First-principles data

formula	symmetry	functional	magnetic moment [μB per atom]
monoclinic YIr2O6	C2/m, no. 12	r2SCAN	0.00
tetragonal LaGeSe	P4/nmm, no. 129	r2SCAN	0.00
monoclinic Na3Cd2SbO6	C2/m, no. 12	r2SCAN	0.00
tetragonal ZnIn2GeN4	I-42m, no. 121	r2SCAN+rVV10	0.00
monoclinic Mn11RhSe12	C2/m, no. 12	r2SCANh	0.17
monoclinic Sb4TeSe5	Cm, no. 8	r2SCAN+rVV10	0.00
rhombohedral Cd4ZnSe5	R3m, no. 160	r2SCAN+rVV10	0.00
monoclinic Cs2Zn2O3	C2/m, no. 12	HSE06	0.00